DFT results

At the r2SCAN meta-GGA level, a neutral Al interstitial in AlInPSb (No. 156) (36-atom cell) shows a largest shift of a host atom of 2.701 Å.
According to HSE12, the (10-10) facet of Mo2FeKO8 (No. 164) (9.8 Å film) has an ionization energy of 6.74 eV.
At the DFT (PBEsol) level, Ni incorporated on the Ru sublattice in tetragonal RuSrO3 (No. 140) (1 in 8) (remark: doubtful) shows a density of states within about 0.4 eV of the Fermi level of 0.578 states/eV per atom, a spin polarisation near the Fermi level of -12.27 %, a net spin moment of the cell of 10.38 μB and a largest spin moment on one atom of 1.563 μB.
According to r2SCAN meta-GGA, In3Rh3Nb3LiNa2 (No. 44) (remark: doubtful) has a hole mass (harmonic mean over directions) of 0.351 m_e.
At the PET-OMAD-S+D3(BJ) (machine-learned potential) level, a sheet of BiSb3SeTe5 (Cm) (1 layer) shows a formation energy of -0.02 eV per atom.
At the r2SCAN meta-GGA level, the (11-20) facet of BiSnTi4N2 (No. 187) (8.0 Å film) shows a work function of 3.80 eV.
According to rVV10, Au substituting for Sn (3-fold site) in Sn3O4 (P21/c) (1 in 12) has a substitution energy of 4.26 eV.
According to MS-PBEl, Ga substituting for Sn (site 2 of 2) in CaPd12Sn3 (P4/mmm) (1 in 6) (remark: doubtful: it includes the strain energy of another functional's geometry) has a substitution energy of 0.33 eV.
At the r2SCAN+rVV10 level, Pt6PdNiGe4 (No. 6) shows a formation energy of -0.37 eV per atom.
At the DFT (PBEsol) level, N incorporated on the O sublattice (site 1 of 4) in W2MgO6 (No. 31) (1 in 24) shows a density of states within about 0.4 eV of the Fermi level of 0.310 states/eV per atom.
According to DFT (PBEsol), a neutral Sc vacancy in Sc2FeS4 (I41/amd) (28-atom cell) has a mean outward shift of the defect site's first shell of neighbours of 0.042 Å and a largest shift of a host atom of 0.135 Å.
According to HSE06 hybrid DFT, Nb4V2CN5 (P3m1) has a density of states within about 0.4 eV of the Fermi level of 0.231 states/eV per atom.
According to DFT (PBEsol), GaPd2Ba (No. 59) has a density of states within about 0.2 eV of the Fermi level of 0.381 states/eV per atom, a shear modulus (Hill average) of 20.61 GPa, a Young's modulus (Hill average) of 55.16 GPa, a Poisson's ratio (Hill average) of 0.338, a longitudinal speed of sound in a polycrystal of 3.321 km/s and a transverse speed of sound in a polycrystal of 1.644 km/s.
According to DFT (PBEsol), the (110) facet of AuRbC2 (No. 123) (9.5 Å film) has an ionization energy of 4.70 eV.
According to r2SCAN meta-GGA, the (010) facet of AgCoLa2 (No. 11) (6.7 Å film) has a work function of 2.63 eV.
According to LAK, Sn incorporated on the Mg sublattice in MgO (1 in 16) (remark: doubtful: it includes the strain energy of another functional's geometry) has a substitution energy of 7.55 eV.